Ni12AlBi3 (P4/mmm)
functional: LDA
theoretical energy band gap: 0.00 eV

Sr₃Sc₂O₆ (I4/mmm), +4.5% shear strain between [100] and [001]
functional: GW (G₀W₀@r2SCAN)
theoretical energy band gap: 4.08 eV

LaYScAlO₆ (R3)
functional: LDA
harmonic average of the effective mass of holes over crystal directions: 1.798 mₑ

Ga₄Al₃N₄As₃ (Imm2)
functional: PBEsol
compression modulus: 121 GPa

Ta2Ru4CoNi (P4/mmm), -2% uniaxial strain along [001]
functional: PBEsol
density of electronic states g(E) within roughly 0.2 eV on either side of the Fermi level: 1.037 states/eV per atom
uniaxial stress (tension positive): -3.540 GPa

Ta4FeIr3 (I4/mmm)
functional: HSE06
average volume per atom: 15.4 Å³/atom

HfSeCl2 (R3m)
functional: r²SCAN
E_form: -1.18 eV/atom

Th₂NAsO (Cm)
functional: PBEsol
compression modulus: 137 GPa

UPt₂Sn (P6₃/mmc), +2.4% biaxial strain in the (0001) plane
functional: PBEsol
theoretical energy band gap: 0.00 eV
experimental value: unstrained UPt2Sn (ZrPt2Al type, P63/mmc): band gap = 0 eV (a metal, no gap)

YMgAl4 (F-43m)
functional: LDA
density of electronic states g(E) within roughly 0.2 eV on either side of the Fermi level: 0.718 states/eV per atom

V₂Fe (P-3m1)
functional: PBEsol
E_form: -0.20 eV/atom

La₈P₂Te₄SeS (C2/m)
functional: PBEsol
density of electronic states g(E) within roughly 0.4 eV on either side of the Fermi level: 0.464 states/eV per atom
G_Hill: 36.43 GPa
isotropic Young's modulus in the Voigt–Reuss–Hill (VRH) scheme: 93.07 GPa
ν (Hill average): 0.278
speed of sound (longitudinal, polycrystalline): 4.314 km s⁻¹
transverse elastic wave velocity in the polycrystal: 2.394 km s⁻¹